Mn2ZnN [Cmcm]
functional: r²SCAN
n(Mn 3d) per atom summed over filled states: 5.5
mean energy of the filled manganese 3d states measured from the Fermi level: -3.22 eV
n(Zn 3d) per atom summed over filled states: 10
mean energy of the filled zinc 3d states measured from the Fermi level: -7.50 eV
n(N 2p) per atom summed over filled states: 4.4
mean energy of the filled nitrogen 2p states measured from the Fermi level: -5.72 eV

Rh3BiH [Pm-3m]
functional: r²SCAN
n(Rh 4d) per atom summed over filled states: 8.4
mean energy of the filled rhodium 4d states measured from the Fermi level: -2.61 eV
n(Bi 6s) per atom summed over filled states: 1.7
mean energy of the filled bismuth 6s states measured from the Fermi level: -12.00 eV
n(Bi 6p) per atom summed over filled states: 2.9
mean energy of the filled bismuth 6p states measured from the Fermi level: -5.01 eV

C8H6O5Zn [C2/c]
functional: r²SCAN+rVV10
n(O 2p) per atom summed over filled states: 4.9
occupied O 2p band center relative to the valence band maximum: -3.52 eV

Ca3Pt4Al4 [I-43m]
functional: r²SCAN
n(Pt 5d) per atom summed over filled states: 9.3
mean energy of the filled platinum 5d states measured from the Fermi level: -3.56 eV
n(Al 3p) per atom summed over filled states: 2.4
mean energy of the filled aluminum 3p states measured from the Fermi level: -3.42 eV

Ti2NbGa2 [P4/mbm]
functional: r²SCAN
n(Ti 3d) per atom summed over filled states: 2.9
mean energy of the filled titanium 3d states measured from the Fermi level: -1.24 eV
n(Nb 4d) per atom summed over filled states: 4.3
mean energy of the filled niobium 4d states measured from the Fermi level: -1.37 eV
n(Ga 4s) per atom summed over filled states: 1.1
mean energy of the filled gallium 4s states measured from the Fermi level: -6.69 eV

NiMnSnSe3 [P2_1/m]
functional: r²SCAN+rVV10
n(Sn 5p) per atom summed over filled states: 1.9
n(Se 4p) per atom summed over filled states: 4.7
mean energy of the filled selenium 4p states measured from the Fermi level: -3.44 eV

TaRu3 [Pm-3m]
functional: r²SCAN
n(Ta 5d) per atom summed over filled states: 3.8
mean energy of the filled tantalum 5d states measured from the Fermi level: -2.87 eV
n(Ru 4d) per atom summed over filled states: 7.2
mean energy of the filled ruthenium 4d states measured from the Fermi level: -2.66 eV

Bi2InTe4 [R-3m]
functional: r²SCAN+rVV10
n(Te 5s) per atom summed over filled states: 1.8
mean energy of the filled tellurium 5s states measured from the Fermi level: -11.27 eV
n(Te 5p) per atom summed over filled states: 4.3
mean energy of the filled tellurium 5p states measured from the Fermi level: -2.81 eV

Sr2Zn5Sn3 [P4mm]
functional: r²SCAN
n(Zn 3d) per atom summed over filled states: 10
mean energy of the filled zinc 3d states measured from the Fermi level: -7.59 eV
n(Sn 5s) per atom summed over filled states: 1.7
mean energy of the filled tin 5s states measured from the Fermi level: -7.67 eV
n(Sn 5p) per atom summed over filled states: 3.9
mean energy of the filled tin 5p states measured from the Fermi level: -2.65 eV

C12H14BiBr5N2 [P2_1/c]
functional: r²SCAN+rVV10
n(N 2p) per atom summed over filled states: 2.7
occupied N 2p band center relative to the valence band maximum: -6.51 eV
n(H 1s) per atom summed over filled states: 0.7
occupied H 1s band center relative to the valence band maximum: -6.11 eV
n(Bi 6s) per atom summed over filled states: 2.0
occupied Bi 6s band center relative to the valence band maximum: -9.46 eV

LaMgPd [Pnma]
functional: r²SCAN
n(La 5d) per atom summed over filled states: 2.4
mean energy of the filled lanthanum 5d states measured from the Fermi level: -1.94 eV
n(La 4f) per atom summed over filled states: 0.2
mean energy of the filled lanthanum 4f states measured from the Fermi level: -1.74 eV
n(Pd 4d) per atom summed over filled states: 9.4
mean energy of the filled palladium 4d states measured from the Fermi level: -3.34 eV

La2Cu3SnGe4 [P-4m2]
functional: r²SCAN
n(Ge 4p) per atom summed over filled states: 3.0
mean energy of the filled germanium 4p states measured from the Fermi level: -3.41 eV

Hf2Ru5ZnB2 [P4/mbm]
functional: r²SCAN
n(Hf 5d) per atom summed over filled states: 2.8
mean energy of the filled hafnium 5d states measured from the Fermi level: -2.78 eV
n(Ru 4d) per atom summed over filled states: 7.4
mean energy of the filled ruthenium 4d states measured from the Fermi level: -2.52 eV
n(Zn 3d) per atom summed over filled states: 9.9
mean energy of the filled zinc 3d states measured from the Fermi level: -6.93 eV

C9H9BrCuN5 [P-1]
functional: r²SCAN+rVV10
n(Cu 3d) per atom summed over filled states: 9.6
occupied Cu 3d band center relative to the valence band maximum: -1.05 eV
n(C 2p) per atom summed over filled states: 2.8
occupied C 2p band center relative to the valence band maximum: -5.52 eV
n(N 2p) per atom summed over filled states: 3.1
occupied N 2p band center relative to the valence band maximum: -4.86 eV

C14H16CdN2O6S [C2/c]
functional: r²SCAN+rVV10
n(N 2p) per atom summed over filled states: 3.7
occupied N 2p band center relative to the valence band maximum: -4.23 eV
n(H 1s) per atom summed over filled states: 0.6
occupied H 1s band center relative to the valence band maximum: -5.57 eV
n(Cd 4d) per atom summed over filled states: 10
occupied Cd 4d band center relative to the valence band maximum: -6.48 eV

Hf2Nb3Ga4 [P21/c]
functional: r²SCAN
n(Hf 5d) per atom summed over filled states: 3.0
mean energy of the filled hafnium 5d states measured from the Fermi level: -1.78 eV
n(Nb 4d) per atom summed over filled states: 4.3
mean energy of the filled niobium 4d states measured from the Fermi level: -1.77 eV
n(Ga 4s) per atom summed over filled states: 1.0
mean energy of the filled gallium 4s states measured from the Fermi level: -6.77 eV

Ba3SiO3(PO4)(OH) [C2]
functional: r²SCAN
n(Ba 5p) per atom summed over filled states: 5.9
occupied Ba 5p band center relative to the valence band maximum: -10.32 eV
n(H 1s) per atom summed over filled states: 0.4
occupied H 1s band center relative to the valence band maximum: -6.60 eV
n(Si 3p) per atom summed over filled states: 0.9
occupied Si 3p band center relative to the valence band maximum: -3.29 eV

Ta2CrRu5B2 [P4/mbm]
functional: r²SCAN
n(B 2p) per atom summed over filled states: 2.5
mean energy of the filled boron 2p states measured from the Fermi level: -4.78 eV

NaAgPdF6 [P-31c]
functional: r²SCAN
n(Ag 4d) per atom summed over filled states: 9.8
occupied Ag 4d band center relative to the valence band maximum: -0.93 eV
n(Pd 4d) per atom summed over filled states: 7.6
occupied Pd 4d band center relative to the valence band maximum: -4.12 eV
n(F 2p) per atom summed over filled states: 5.6
occupied F 2p band center relative to the valence band maximum: -3.92 eV

TlInSn2Cl8 [P-1]
functional: r²SCAN+rVV10
n(Sn 5s) per atom summed over filled states: 1.9
occupied Sn 5s band center relative to the valence band maximum: -4.34 eV
n(Sn 5p) per atom summed over filled states: 1.3
n(Cl 3p) per atom summed over filled states: 5.4
occupied Cl 3p band center relative to the valence band maximum: -2.19 eV

CeCd2I8 [C2/m]
functional: r²SCAN+rVV10
n(Ce 5d) per atom summed over filled states: 2.1
n(Ce 4f) per atom summed over filled states: 1.1
occupied Ce 4f band center relative to the valence band maximum: -1.07 eV
n(Cd 4d) per atom summed over filled states: 10
occupied Cd 4d band center relative to the valence band maximum: -8.07 eV
n(I 5p) per atom summed over filled states: 5.3

CaY2Ag3In3 [Amm2]
functional: r²SCAN
n(In 5p) per atom summed over filled states: 2.6
mean energy of the filled indium 5p states measured from the Fermi level: -2.20 eV

Tb3GaO6 [Cmc2_1]
functional: r²SCAN
n(O 2p) per atom summed over filled states: 4.9
occupied O 2p band center relative to the valence band maximum: -1.73 eV

CrFe2CoP2 [Pmc2_1]
functional: r²SCAN
n(Cr 3d) per atom summed over filled states: 5.2
mean energy of the filled chromium 3d states measured from the Fermi level: -2.45 eV
n(Fe 3d) per atom summed over filled states: 6.8
mean energy of the filled iron 3d states measured from the Fermi level: -2.70 eV
n(Co 3d) per atom summed over filled states: 8.0
mean energy of the filled cobalt 3d states measured from the Fermi level: -2.41 eV